Simulation summary

Calculations on C$_{18}$H$_{12}$N$_6$O$_4$Zn (space group C2, #5) with r2SCAN+rVV10 yield an electrons per atom (filled shells, N 2p) of 3.4, a band centre from the valence band top (filled shells, N 2p) of -5.06 eV, an electrons per atom (filled shells, H 1s) of 0.7 and a band centre from the valence band top (filled shells, H 1s) of -6.12 eV. With DFT-r2SCAN, we obtain for Pt$_3$InO$_6$ (space group Cmmm, #65) an electrons per atom (filled shells, Pt 5d) of 8.0, a band centre from the Fermi level (filled shells, Pt 5d) of -4.06 eV, an electrons per atom (filled shells, In 5s) of 0.7, a band centre from the Fermi level (filled shells, In 5s) of -6.43 eV, an electrons per atom (filled shells, In 5p) of 0.7 and a band centre from the Fermi level (filled shells, In 5p) of -5.97 eV.